triclinic Ag1 O1 Zr6 (P-1) by DFT (r2SCAN) → Zr 4d orbital occupancy per atom 3.0, barycentre of the filled part of the Zr 4d band referenced to the Fermi energy -1.48 eV, Ag 4d orbital occupancy per atom 9.7, barycentre of the filled part of the Ag 4d band referenced to the Fermi energy -5.38 eV, O 2p orbital occupancy per atom 4.8, barycentre of the filled part of the O 2p band referenced to the Fermi energy -7.06 eV
cubic Cu1 In1 Pt1 Zr1 (F-43m) by DFT (r2SCAN) → imaginary part of the interband dielectric function at 0.5 eV 0.09, imaginary part of the interband dielectric function at 0.75 eV 1.7, imaginary part of the interband dielectric function at 1 eV 19, imaginary part of the interband dielectric function at 1.25 eV 41, imaginary part of the interband dielectric function at 1.5 eV 32, imaginary part of the interband dielectric function at 2 eV 15
C15H17N3O4 (P-1) by r2SCAN+rVV10 → Bader volume averaged over C sites 9.2 Å3, Bader volume averaged over H sites 5.7 Å3, Bader volume averaged over O sites 15.7 Å3, Bader volume averaged over N sites 14.8 Å3
monoclinic In1 Mg8 Pt2 (C2/m) by DFT (r2SCAN) → heat of formation -0.4 eV atom⁻¹
LiCu(SO4)F (C2/c) by hybrid DFT (HSE06) → calculated smallest direct band-gap energy E<sub>g</sub>,dir 4.39 eV
rhombohedral strontium germanate (SrGeO<sub>3</sub>) (R-3) by DFT (r2SCAN) → closest Ge–O contact distance 1.91 Å, closest Sr–O contact distance 2.37 Å
AgSbOSe (P4/nmm) by DFT (r2SCAN) → calculated minimum direct band gap with spin-orbit coupling 0.80 eV
trigonal Bi2 S6 Sr5 Te2 (P-3m1) by r2SCAN+rVV10 → closest Sr–S contact distance 2.99 Å, closest Bi–Te contact distance 3.03 Å
monoclinic Cu1 F6 Ga1 Tl1 (C2) by r2SCAN+U → mean net atomic charge of Tl from Bader analysis 0.94 e, mean net atomic charge of Cu from Bader analysis 1.44 e, mean net atomic charge of Ga from Bader analysis 2.18 e, mean net atomic charge of F from Bader analysis -0.76 e
In5Te3 (Cmcm) by r2SCAN+rVV10 → heat of formation -0.2 eV atom⁻¹
trigonal As2 Hg1 O6 (P-31m) by DFT (r2SCAN) → modulus of elasticity in shear 44.8 GPa, tensile modulus 122 GPa, Poisson's ratio (μ) 0.36, density 7.16 g/cc, inverse volume compressibility 135 GPa, universal anisotropy factor A<sub>U</sub> 3.9
rhombohedral Ga3 Ti1 Zn3 (R-3m) by DFT (r2SCAN) → titanium 3d density of states at the Fermi energy per eV per titanium atom 0.98, zinc 3d density of states at the Fermi energy per eV per zinc atom 0.009, gallium 4s density of states at the Fermi energy per eV per gallium atom 0.019, gallium 4p density of states at the Fermi energy per eV per gallium atom 0.19
LaPd8Au4 (I4/mmm) by DFT (r2SCAN) → electric field gradient V<sub>zz</sub> at La -0.41 ×10²¹ V/m², electric field gradient asymmetry η at the lanthanum nucleus 0.00, absolute value of eQV_zz/h at the lanthanum nucleus 2.03 MHz, highest ν<sub>NQR</sub>(La) 0.435 MHz
monoclinic Ca2 Ga1 Zn3 (Cm) by DFT (r2SCAN) → C44 35.2 GPa, C55 33.0 GPa, C66 36.9 GPa, C15 -3.0 GPa, C25 13.5 GPa, C35 -2.0 GPa
Cu3NiO6 (Cmmm) by r2SCAN+U → heat of formation -0.7 eV atom⁻¹
orthorhombic Br5 C1 K2 O1 Os1 (Pnma) by r2SCAN+rVV10 → Néel temperature 8.0 K, T<sub>MF</sub> 14 K, Weiss constant θ -7.0 K, magnon bandwidth W 7.5 meV, maximum magnon velocity 4.9 km/s, magnon velocity (minimum) 1.7 km/s
tetragonal Cd2 F8 U1 (I-42m) by r2SCAN+U → site-projected magnetic moment of U 1.65 μ_B
rhombohedral Al3 Ru1 Y2 (R-3m) by DFT (r2SCAN) → imaginary part of the interband dielectric function at 0.5 eV 46, imaginary part of the interband dielectric function at 0.75 eV 55, imaginary part of the interband dielectric function at 1 eV 42, imaginary part of the interband dielectric function at 1.25 eV 29, imaginary part of the interband dielectric function at 1.5 eV 20, imaginary part of the interband dielectric function at 2 eV 15
Hf2SnN (R3m) by DFT (r2SCAN) → CIELAB lightness 77, a* value 1, b* value 2, chroma (C*<sub>ab</sub>) 3
tetragonal Hf2 Mn1 Zn1 (P4/mmm) by DFT (r2SCAN) → (ρλ)_max (worst transport axis) 20.8 ×10⁻¹⁶ Ω m²
orthorhombic Ca2 Ge2 Ir1 Ru1 (Ibam) by DFT (r2SCAN) → unscreened free-carrier plasma energy ħω_p 2.62 eV, smallest principal value of unscreened ħω_p 1.71 eV, lowest plasmon excitation energy 14.61 eV, fraction of incident sunlight absorbed by an opaque specimen 53 %, light transmittance τ<sub>v</sub> of a 10 nm layer 32 %, hyperbolic bandwidth 0.00 eV
trigonal Ag3 O1 (P-31m) by DFT (r2SCAN) → intensity reflection coefficient at 450 nm 43 %, intensity reflection coefficient at 550 nm 39 %, intensity reflection coefficient at 633 nm 39 %, intensity reflection coefficient at 650 nm 39 %
cubic Ba2 F1 N1 (Fd-3m) by DFT (r2SCAN) → incompressibility 53 GPa
trigonal Li1 P2 Pd2 Y1 (P-3m1) by DFT (r2SCAN) → heat of formation -1.0 eV atom⁻¹
orthorhombic Ga5 Nb1 Ti6 (Immm) by DFT (r2SCAN) → heat of formation -0.4 eV atom⁻¹
orthorhombic Al2 Ga1 Mg5 (Cmcm) by DFT (r2SCAN) → gallium 4s density of states at the Fermi energy per eV per gallium atom 0.11, gallium 4p density of states at the Fermi energy per eV per gallium atom 0.38, aluminum 3p density of states at the Fermi energy per eV per aluminum atom 0.42
Ca2Rh5SiB2 (P4/mbm) by DFT (r2SCAN) → Bader volume averaged over Ca sites 10.9 Å3, Bader volume averaged over Rh sites 16.8 Å3, Bader volume averaged over Si sites 12.8 Å3, Bader volume averaged over B sites 7.8 Å3
Cs3RuCl7 (P4/mbm) by r2SCAN+rVV10 → avg. spin mag. moment per Ru (own + induced) 2 μ_B
Cs2Pt3O8 (C2/m) by DFT (r2SCAN) → heat of formation -0.9 eV atom⁻¹
monoclinic Au3 Br1 Cl2 Rb6 (C2/m) by r2SCAN+rVV10 → cell volume per atom 38 Å3/atom
tetragonal Cl4 I1 Na5 (I4/m) by r2SCAN+SOC → valence-band spin splitting 0.00 meV, valence-band linear Rashba/Dresselhaus spin-splitting coefficient 0.00 eV Å, conduction-band spin splitting 0.00 meV, conduction-band spin-splitting coefficient α 0.00 eV Å
tetragonal Er4 F1 Na5 O16 Si4 (I-4) by DFT (r2SCAN) → modulus of elasticity in shear 58.4 GPa, tensile modulus 151 GPa, Poisson's ratio (μ) 0.30, density 5.53 g/cc, inverse volume compressibility 123 GPa, universal anisotropy factor A<sub>U</sub> 0.14